Calculated properties

We ran r2SCAN+U on U₂Cs₂O₅F₂ (space group C2/m) and found that its separation of the two highest valence bands in the VBM spin channel is 1.09 eV. We ran r2SCAN+U+rVV10 on MnKFrCl₄ (space group P2₁/m) and found that its separation of the two highest valence bands in the VBM spin channel is 0.11 eV. When BaFe2F8 (space group C2) is calculated with r2SCAN+U, the separation of the two highest valence bands in the VBM spin channel is 0.24 eV. When AlCoMg₁₄O₁₆ (space group Pmmm) is calculated with r2SCAN+U, the separation of the two highest valence bands in the VBM spin channel is 0.16 eV. When AgHf(BO3)2 (space group C2/c) is calculated with DFT (r2SCAN), the separation of the two highest valence bands in the VBM spin channel is 0.00 eV. We ran r2SCAN+U+rVV10 on Mn₃KRb₂Br₉ (space group R-3m) and found that its separation of the two highest valence bands in the VBM spin channel is 0.00 eV. We ran DFT (r2SCAN) on ZrCrAgS₄ (space group Cm) and found that its separation of the two highest valence bands in the VBM spin channel is 0.06 eV. When BaMnCO₃F₂ (space group P6₃/m) is calculated with r2SCAN+U, the separation of the two highest valence bands in the VBM spin channel is 0.00 eV. We ran DFT (r2SCAN) on Sc₂BiCaO₆ (space group R3) and found that its separation of the two highest valence bands in the VBM spin channel is 1.05 eV. When CrCl₂ (space group P2₁/c) is calculated with r2SCAN+U, the separation of the two highest valence bands in the VBM spin channel is 0.08 eV. When MoWCu₂Sr₄O₁₂ (space group P4/m) is calculated with DFT (r2SCAN), the separation of the two highest valence bands in the VBM spin channel is 0.03 eV. We ran r2SCAN+rVV10 on TcCdCl₆ (space group P-31m) and found that its separation of the two highest valence bands in the VBM spin channel is 0.01 eV. We ran r2SCAN+U on V₂ZnO₄ (space group Cm) and found that its separation of the two highest valence bands in the VBM spin channel is 0.15 eV. We ran r2SCAN+rVV10 on SnUTl₂S₄ (space group P2/m) and found that its separation of the two highest valence bands in the VBM spin channel is 0.13 eV. When Ba2CrUS6 (space group C2/m) is calculated with DFT (r2SCAN), the separation of the two highest valence bands in the VBM spin channel is 0.02 eV. We ran r2SCAN+rVV10 on C₂₂H₂₂CuN₈O₄ (space group P-1) and found that its separation of the two highest valence bands in the VBM spin channel is 0.33 eV and its energy separation between the spin-up and spin-down valence-band maxima is 0.23 eV. We ran r2SCAN+U on CrFe₂O₅ (space group C2/c) and found that its separation of the two highest valence bands in the VBM spin channel is 0.00 eV. When WCuBa₂O₆ (space group I4/mmm) is calculated with DFT (r2SCAN), the separation of the two highest valence bands in the VBM spin channel is 0.25 eV. When Cr₂MnCsO₈ (space group P-1) is calculated with r2SCAN+U, the separation of the two highest valence bands in the VBM spin channel is 0.60 eV. We ran DFT (r2SCAN) on Na2CaUS4 (space group I-4m2) and found that its separation of the two highest valence bands in the VBM spin channel is 0.07 eV. We ran r2SCAN+U+rVV10 on InMnSrCl₅ (space group C2/c) and found that its separation of the two highest valence bands in the VBM spin channel is 0.11 eV. When RuSr₃NaO₆ (space group R-3c) is calculated with DFT (r2SCAN), the separation of the two highest valence bands in the VBM spin channel is 0.00 eV. When K3Pu3TeS8 (space group R-3m) is calculated with r2SCAN+rVV10, the separation of the two highest valence bands in the VBM spin channel is 0.00 eV and the energy separation between the spin-up and spin-down valence-band maxima is 1.28 eV. When CaHfIrO6 (space group P-31c) is calculated with DFT (r2SCAN), the separation of the two highest valence bands in the VBM spin channel is 0.00 eV.